r2SCAN meta-GGA predicts that a (001) slab of ZrSiS (zirconium silicon sulfide) (space group P4/nmm, no. 129) has a surface energy of 0.36 J/m^2. r2SCAN+rVV10 gives mitrofanovite Pt3Te4 (space group R-3m, no. 166) a D_calc of 10.94 g cm⁻³, an energy relative to competing phases of -6 meV per atom, a cohesive energy per atom of 4.42 eV per atom and a N(EF) of 0.29 per eV per atom. r2SCAN meta-GGA predicts that Ba4B11O20F (space group Cmc21, no. 36) has a calculated band gap of 5.59 eV. r2SCAN meta-GGA predicts that the (01-12) surface of Ti2Mn4Al3 (space group P-3m1) has a work function φ of 3.71 eV.